Simulation summary

r²SCAN run on tetragonal BaV4O6 [P4/mmm, no. 123] finished: energy of formation = -2.62 eV/atom
GGA-PBEsol run on InSbF6 [C2/m] finished: energy of formation = -2.39 eV/atom